| formula | space group | case | method | remark | result |
|---|---|---|---|---|---|
| ZrSi | Cmcm | Zr vacancy | PBEsol + transition-state theory with r²SCAN vibrations | the same calculation in r2SCAN missed its lab check on diffusion in compounds; a lower path may exist | log10 of the defect's own diffusion coefficient in cm²/s at 300 °C (along a) -30.7 |
| amorphous Ta2O5 with 4.7 OH/nm² | - | reaction C3H9OSi* + H* → C3H10OSi at a full inhibitor layer of (dimethylamino)trimethylsilane (bound by SiMe3(NMe2) + H* → SiC3H9* + C2H7N; 3.9 per nm²), 1.27 nm² cell | transition-state theory on ωB97M-V//r²SCAN+rVV10 | r2SCAN+rVV10 missed its lab check on layers' densities and losses; one patch of a glass that a learned potential made; the loss may only thin the layer; the slab has a lower form | log10 of the net rate per site in s⁻¹, ignoring competing reactions (150 °C) -2.0; log10 of the net rate per site in s⁻¹, ignoring competing reactions (250 °C) 0.8; log10 of the net rate per site in s⁻¹, ignoring competing reactions (350 °C) 2.7; log10 of the net rate per site in s⁻¹, ignoring competing reactions (450 °C) 4.1 |
| interstitial H in amorphous InGaZnO4 (cooled at 3 K/ps) | - | 168-atom sample no. 4, Fermi level at the conduction band minimum, against ½H2 | HISS | a learned potential made the glass; not checked against measurements | formation energy at the most stable site (charge +1) -0.57 eV; formation energy at the most stable site (charge -1, counting only the hydride at -1) 0.50 eV; formation energy at the most stable site (charge -1, as a hydroxyl beside two trapped electrons) 0.30 eV |
| InP (F-43m) with S on 6.25% of the P sites (1.2×10²¹ cm⁻³) | - | periodic array of neutral dopants, at the undoped r2SCAN+rVV10 lattice, no spin-orbit coupling | HSE06 on r²SCAN geometries | this method missed its lab check; the sampled k-points may miss some valleys | rise of the absorption edge (undoped host with as many electrons in jellium) 1.182 eV; optical effective mass (undoped host with as many electrons in jellium) 0.290 m_e; unscreened plasma energy (undoped host with as many electrons in jellium) 2.41 eV |
| bare NiAl(110) | - | F atom (in F5W; bonded to W; one of 2 alike) of reacted WF6 (split into F5W (on Al and Ni) and F (on Al)), coverage 1.08 per nm² | PBEsol ΔSCF on r²SCAN+rVV10 geometries | not checked against measurements; other products may be lower | core-level F 1s binding-energy shift (relative to F bonded to W in gaseous WF6, after adding the adsorbate-free surface's work function) -3.94 eV |
| α-quartz SiO2 | P3221 | C_Si-F_O pair, charge 0, spin 1/2, about C1 symmetry | PBEsol on HSE06 geometries | - | net spin on all the C atoms 0.63 electrons; net spin on all the F atoms 0.00 electrons; net spin on all the O atoms 0.34 electrons; net spin on all the Si atoms 0.03 electrons |
| cubic In2O3 | - | Cu_In, on the In site with 6 O neighbours at a mean 2.19 Å, net spin 2 μB at charge 0 and 1 μB at charge -1, in a metastable form at charge 0 | DD-r²SCAN + one-dimensional multiphonon theory with HSE06 coupling | from an extrapolated curve; other routes probably dominate; such values missed their lab check badly, and real capture can be far faster | direct multiphonon capture cross-section at 300 K (electron capture at charge 0) 7.9e-18 cm² |
| hydroxylated monoclinic ZrO2 (-111) surface with a bridging OH density of 4.5 nm⁻² | - | reaction O-[C3H9Si]* + MoCl5 → O-MoCl4* + [C3H9Si]Cl at a full inhibitor layer of (dimethylamino)trimethylsilane (bound by SiMe3(NMe2) + H* → SiC3H9* + C2H7N; 3.0 per nm²), 1.33 nm² cell, gas at 10 Pa | transition-state theory on rev-vdW-DF2//r²SCAN+rVV10 | not checked against measurements; a higher saddle may lie on the way; a surface atom is drawn up, over an unknown barrier; an unconfirmed saddle; other bonds change too; with estimated vibrations | log10 of the net rate per site in s⁻¹, ignoring competing reactions (250 °C) -4.4; log10 of the net rate per site in s⁻¹, ignoring competing reactions (400 °C) -3.6; log10 of the net rate per site in s⁻¹, ignoring competing reactions (550 °C) -3.0 |